r2SCAN gives low-temperature orthorhombic La2CuO4 a magnetization M of 0.00 μB/atom.

HSE06 with spin-orbit coupling where it matters, at 300 K predicts that HoTaO4 [P2/c] (remark: without spin-orbit coupling) has a conduction-band DOS effective mass from HSE06 of 2.95 m_e.

r2SCAN gives Gd5Ru2O12 [C2/m] a largest site-resolved magnetic moment of 6.86 Bohr magnetons, a μ_0M_s of 0.00 T and a ferromagnetic stabilization energy relative to the lowest competing magnetic order of -11 meV per magnetic atom.

r2SCAN+rVV10 predicts that the LiSc2Os (210) surface [Fm-3m] has a γ_surf of 1.65 J/m^2.